Within harmonic transition-state theory on RPBE//rev-vdW-DF2, the dissociation of adsorbed CCHCHCCHCHC into adsorbed CCHCHCCHCC and H on Rh(211) is found to have a base-10 logarithm of the forward reaction rate constant in s⁻¹ at 200 °C of 0.7, a base-10 logarithm of the forward reaction rate constant in s⁻¹ at 300 °C of 2.9, a base-10 logarithm of the forward reaction rate constant in s⁻¹ at 400 °C of 4.5 and a log10 of the reverse rate constant in s⁻¹ at 300 °C, per site at unit coverages of 7.9.
the reaction Al(acac)* → Al* + acac* on Al-terminated θ-CuAl2(001) precovered with 10.9 O per nm² (1.46 nm² cell, acac: acetylacetonate) was studied in harmonic transition-state theory on rev-vdW-DF2 (remark: this method missed its lab check on clean surfaces' barriers; the surface itself rearranges; the layer rearranges into a lower form than its reference; the layer has a lower arrangement that the search missed; the saddle has no imaginary mode on a rigid slab; counts from the reactant's rearranged layer; the top may be too high, as its layer is in a higher form than the reactant's; may include a further rebuilding of the surface; the barrier may be too low, as DFT didn't follow the whole path), where its base-10 logarithm of the forward reaction rate constant in s⁻¹ at 200 °C equals -10.1, its base-10 logarithm of the forward reaction rate constant in s⁻¹ at 300 °C equals -6.1 and its base-10 logarithm of the forward reaction rate constant in s⁻¹ at 400 °C equals -3.3.
Within harmonic transition-state theory on optB88-vdW//rev-vdW-DF2, the surface reaction Ir(CH2CHCH2)(ads) + H(ads) → Ir(ads) + CH3CHCH2(ads) on Ir(211) (remark: the same calculation in rev-vdW-DF2 missed its lab check on barriers; only an estimate, as no saddle converged) is found to have a log10(kf/s⁻¹) at 200 °C, per site at unit coverages of 2.5, a log10(kf/s⁻¹) at 300 °C, per site at unit coverages of 4.3, a log10(kf/s⁻¹) at 400 °C, per site at unit coverages of 5.6 and a log10 of the reverse rate constant in s⁻¹ at 300 °C, per site at unit coverages of 9.4.
Within harmonic transition-state theory on optB88-vdW//rev-vdW-DF2, the reaction MoO2F2* + Zn* → MoO2F* + ZnF* on Mo(110) (remark: the same calculation in rev-vdW-DF2 missed its lab check on barriers; the saddle is only one stage's, and another may be higher; a lower path, on which other bonds change too, may exist; the barrier may be too low, as DFT didn't follow the whole path; DFT didn't follow the whole path) is found to have a log10(kf/s⁻¹) at 200 °C, per site at unit coverages of 4.2, a log10(kf/s⁻¹) at 300 °C, per site at unit coverages of 5.9, a log10(kf/s⁻¹) at 400 °C, per site at unit coverages of 7.1 and a log10 of the reverse rate constant in s⁻¹ at 300 °C, per site at unit coverages of 5.3.
the reaction Ru(chd)* → Ru(cyclo[CH2CHCHCHCHCH])* + H* on Ru/Si-terminated CsCl-type RuSi(110) (chd: 1,3-cyclohexadiene) was studied in harmonic transition-state theory on RPBE//rev-vdW-DF2 (remark: the barrier may be too low, as DFT didn't follow the whole path), where its base-10 logarithm of the forward reaction rate constant in s⁻¹ at 200 °C equals 9.2, its base-10 logarithm of the forward reaction rate constant in s⁻¹ at 300 °C equals 9.9, its base-10 logarithm of the forward reaction rate constant in s⁻¹ at 400 °C equals 10.4 and its log10 of the reverse rate constant in s⁻¹ at 300 °C, per site at unit coverages equals 10.1.
δ-Ni2Si(100) (axes b < a < c), Ni-terminated: cyclo[C(CHCH3)CHCHCHCH]* → cyclo[C(CHCH2)CHCHCHCH]* + H* was studied in harmonic transition-state theory on optB88-vdW//rev-vdW-DF2 (remark: the same calculation in rev-vdW-DF2 missed its lab check on barriers), where its base-10 logarithm of the forward reaction rate constant in s⁻¹ at 200 °C equals 5.4, its base-10 logarithm of the forward reaction rate constant in s⁻¹ at 300 °C equals 6.7, its base-10 logarithm of the forward reaction rate constant in s⁻¹ at 400 °C equals 7.6, its log10 of the reverse rate constant in s⁻¹ at 300 °C, per site at unit coverages equals 7.5 and its log10 of the fraction of gas-phase collisions with the surface that lead to reaction at 300 °C equals 0.0.
Within harmonic transition-state theory on optB88-vdW//rev-vdW-DF2, the reaction Ti(N(CH3)2)2Cl* → Ti(N(CH3)2)Cl* + N(CH3)2* on Al-terminated Al3Ti(110) (remark: the same calculation in rev-vdW-DF2 missed its lab check on barriers) is found to have a base-10 logarithm of the forward reaction rate constant in s⁻¹ at 200 °C of 4.2, a base-10 logarithm of the forward reaction rate constant in s⁻¹ at 300 °C of 5.7 and a base-10 logarithm of the forward reaction rate constant in s⁻¹ at 400 °C of 6.8.
the reaction cyclo[CH(SiCl)CHCHCHCH]* → cyclo[CH(Si)CHCHCHCH]* + Cl* on Si-terminated TaSi2(10-12) was studied in harmonic transition-state theory on RPBE//rev-vdW-DF2, where its base-10 logarithm of the forward reaction rate constant in s⁻¹ at 200 °C equals 8.1, its base-10 logarithm of the forward reaction rate constant in s⁻¹ at 300 °C equals 8.9, its base-10 logarithm of the forward reaction rate constant in s⁻¹ at 400 °C equals 9.4 and its log10 of the reverse rate constant in s⁻¹ at 300 °C, per site at unit coverages equals 4.6.
the surface reaction CH2CN(ads) + O(ads) → CHCN(ads) + OH(ads) on Co(0001) was studied in harmonic transition-state theory on optB88-vdW//rev-vdW-DF2 (remark: the same calculation in rev-vdW-DF2 missed its lab check on barriers), where its log10(kf/s⁻¹) at 200 °C, per site at unit coverages equals 0.5, its log10(kf/s⁻¹) at 300 °C, per site at unit coverages equals 2.6, its log10(kf/s⁻¹) at 400 °C, per site at unit coverages equals 4.1 and its log10 of the reverse rate constant in s⁻¹ at 300 °C, per site at unit coverages equals 6.6.
Within harmonic transition-state theory on optB88-vdW//rev-vdW-DF2, the dissociation of adsorbed HCHO into adsorbed HCO and H on the Al/Ir-terminated IrAl(110) surface (remark: the same calculation in rev-vdW-DF2 missed its lab check on barriers) is found to have a base-10 logarithm of the forward reaction rate constant in s⁻¹ at 200 °C of 8.0, a base-10 logarithm of the forward reaction rate constant in s⁻¹ at 300 °C of 8.9, a base-10 logarithm of the forward reaction rate constant in s⁻¹ at 400 °C of 9.6, a log10 of the reverse rate constant in s⁻¹ at 300 °C, per site at unit coverages of 2.4 and a log10 of the fraction of gas-phase collisions with the surface that lead to reaction at 300 °C of 0.0.
the reaction SiCl2N(C(CH3)(NCH(CH3)2))(CH(CH3)2)* → iPr-amd* + SiCl2* on Si-terminated NiSi2(111) (iPr-amd: N,N'-diisopropylacetamidinate) was studied in harmonic transition-state theory on rev-vdW-DF2 (remark: this method missed its lab check on barriers), where its base-10 logarithm of the forward reaction rate constant in s⁻¹ at 200 °C equals 3.8, its base-10 logarithm of the forward reaction rate constant in s⁻¹ at 300 °C equals 5.4, its base-10 logarithm of the forward reaction rate constant in s⁻¹ at 400 °C equals 6.5 and its log10 of the reverse rate constant in s⁻¹ at 300 °C, per site at unit coverages equals 3.9.
Within harmonic transition-state theory on r2SCAN+rVV10//rev-vdW-DF2, the reaction Co(Cp)* → Co(cyclo[CCHCHCHCH])* + H* on Al/Co-terminated CoAl(110) (remark: the same calculation in rev-vdW-DF2 missed its lab check on barriers; the energy of spin polarization is rev-vdW-DF2's; the slab's lower magnetic state isn't used) is found to have a base-10 logarithm of the forward reaction rate constant in s⁻¹ at 200 °C of 3.0, a base-10 logarithm of the forward reaction rate constant in s⁻¹ at 300 °C of 4.6, a base-10 logarithm of the forward reaction rate constant in s⁻¹ at 400 °C of 5.7 and a log10 of the reverse rate constant in s⁻¹ at 300 °C, per site at unit coverages of 5.8.
the dissociation of adsorbed CH3N(CH2)CH3 into adsorbed CH3N(CH)CH3 and H on Cu(111) was studied in harmonic transition-state theory on RPBE//rev-vdW-DF2, where its base-10 logarithm of the forward reaction rate constant in s⁻¹ at 200 °C equals 3.4, its base-10 logarithm of the forward reaction rate constant in s⁻¹ at 300 °C equals 5.2, its base-10 logarithm of the forward reaction rate constant in s⁻¹ at 400 °C equals 6.5 and its log10 of the reverse rate constant in s⁻¹ at 300 °C, per site at unit coverages equals 9.0.
Within harmonic transition-state theory on RPBE//rev-vdW-DF2, the surface reaction CH2CO(ads) + O(ads) → CHCO(ads) + OH(ads) on Ni(111) is found to have a log10(kf/s⁻¹) at 200 °C, per site at unit coverages of 3.0, a log10(kf/s⁻¹) at 300 °C, per site at unit coverages of 4.8, a log10(kf/s⁻¹) at 400 °C, per site at unit coverages of 6.1 and a log10 of the reverse rate constant in s⁻¹ at 300 °C, per site at unit coverages of 2.8.
Within harmonic transition-state theory on optB88-vdW//rev-vdW-DF2, the reaction C2H2* → 2 CH* on Al/Ni-terminated NiAl(110) (remark: the same calculation in rev-vdW-DF2 missed its lab check on barriers) is found to have a base-10 logarithm of the forward reaction rate constant in s⁻¹ at 200 °C of -1.8, a base-10 logarithm of the forward reaction rate constant in s⁻¹ at 300 °C of 0.8, a base-10 logarithm of the forward reaction rate constant in s⁻¹ at 400 °C of 2.7, a log10 of the reverse rate constant in s⁻¹ at 300 °C, per site at unit coverages of 4.5 and a log10 of the fraction of gas-phase collisions with the surface that lead to reaction at 300 °C of 0.0.
the conversion of cyclo[C(CH2)CCHCHCH]* to cyclo[C(CH)CCHCHCH]* + H* over PtSi(011) (Si-terminated, axes chosen so that b < a < c) was studied in harmonic transition-state theory on optB88-vdW//rev-vdW-DF2 (remark: the same calculation in rev-vdW-DF2 missed its lab check on barriers), where its base-10 logarithm of the forward reaction rate constant in s⁻¹ at 200 °C equals 0.3, its base-10 logarithm of the forward reaction rate constant in s⁻¹ at 300 °C equals 2.6, its base-10 logarithm of the forward reaction rate constant in s⁻¹ at 400 °C equals 4.2 and its log10 of the reverse rate constant in s⁻¹ at 300 °C, per site at unit coverages equals 0.4.